Computed values

With r2SCAN meta-GGA, we obtain for GaAlB₂As₄ (Amm2, no. 38) a ΔEf of -0.11 eV/atom.

With DFT (PBEsol), we obtain for Ti₄InO₂S (P-6m2, no. 187) a C44 of 100.4 GPa, a ν (Hill average) of 0.285, a polycrystalline longitudinal sound velocity of 6.661 km s⁻¹, an isotropic aggregate VS of 3.655 km s⁻¹ and a Debye temperature from elastic constants of 515.4 K.